First-principles data

When neutral antimony on the arsenic site in ordered InAs0.25Sb0.75 in I-42m (pure-element reservoirs, 32-atom supercell) is calculated with SG4, the formation energy E_f is 0.3 eV.
When a neutral Se vacancy in a sheet of AgSeO3 (20-atom cell, from the pure elements) is calculated with MACE-MPA-0 (machine-learned potential), the formation energy E_f is 4.5 eV.
We ran HSE on a neutral nickel vacancy defect (next to 3 Al, 2 Ge and 8 Ni) in Ni4AlGe in Pmc21 (pure-element reservoirs, 24-atom supercell) (remark: doubtful: it includes the strain energy of another functional's geometry) and found that its formation energy E_f is 1.1 eV.
When a neutral oxygen vacancy defect in AmOCl in P4/nmm (pure-element reservoirs, 24-atom supercell) is calculated with HSE (remark: doubtful: it includes the strain energy of another functional's geometry), the formation energy E_f is 5.2 eV.
When a neutral silicon self-interstitial in IrPtSi in F-43m (pure-element reservoirs, 48-atom supercell) is calculated with HSE (remark: doubtful: it includes the strain energy of another functional's geometry), the formation energy E_f is -0.3 eV.
We ran r²SCAN on a neutral W vacancy (next to 4 S and 2 Te) in a sheet of NbW2S5Te (27-atom cell, from the pure elements) and found that its formation energy E_f is 4.5 eV.
We ran r2SCAN+D3(BJ)-ATM on a neutral silicon vacancy defect (site 2 of 2) in W2TiSi2C5 in R3m (pure-element reservoirs, 40-atom supercell) and found that its formation energy E_f is 3.7 eV.
When a neutral fluorine interstitial defect in ordered Sc0.5In0.5N in P-4m2 (pure-element reservoirs, 32-atom supercell) is calculated with GGA-PBEsol, the formation energy E_f is -1.0 eV.
We ran BEEF-vdW on a neutral cobalt vacancy defect in Sc4CoPd2Zn in R-3m (pure-element reservoirs, 32-atom supercell) (remark: doubtful: it includes the strain energy of another functional's geometry) and found that its formation energy E_f is 1.2 eV.
We ran r²SCAN on a neutral sulfur self-interstitial in Ga2SSe2 in I41md (pure-element reservoirs, 50-atom supercell) and found that its formation energy E_f is 0.4 eV.
When a neutral Te vacancy (site 1 of 4) in Zr3TiTe8 in C2/m (24-atom cell, from the pure elements) is calculated with PET-MAD-S 1.6 (machine-learned potential) (remark: doubtful: it includes the strain energy of another functional's geometry), the formation energy E_f is 2.3 eV.
When a neutral palladium vacancy defect in HfRhPdSn in F-43m (pure-element reservoirs, 32-atom supercell) is calculated with GGA-PBEsol, the formation energy E_f is 0.8 eV.
When a neutral palladium self-interstitial in PdSbF6 in Fm-3m (pure-element reservoirs, 32-atom supercell) is calculated with PET-MAD-S 1.6 (machine-learned potential), the formation energy E_f is 2.4 eV.
When a neutral H interstitial in KNiAu3C6N6 in P312 (34-atom cell, from the pure elements) is calculated with PET-OMat-S (machine-learned potential), the formation energy E_f is 0.2 eV.
We ran r2SCAN+SOC on a neutral In-on-Bi antisite in MgInBi in Pnma (24-atom cell, from the pure elements) (remark: doubtful: it includes the strain energy of another functional's geometry) and found that its formation energy E_f is 0.4 eV.
When a neutral oxygen vacancy defect (next to 3 Mg and 1 Sn) in ordered Mg2Sn0.5Si0.5O4 in C2/m (pure-element reservoirs, 28-atom supercell) is calculated with LDA (remark: doubtful: it includes the strain energy of another functional's geometry), the formation energy E_f is 5.0 eV.